YFeO3 in P63cm | r²SCAN+U (remark: the magnetic order is undecided) | magnetization M 0.0 μ_B/atom
YSCl in Pmmn | r²SCAN+rVV10 | magnetization M 0.0 μ_B/atom
Ra₂SbI in Fm3̄m | HSEsol | magnetization M 0.0 μ_B/atom
cubic perovskite AgZnF₃ | DFT-PBE | magnetization M 0.0 μ_B/atom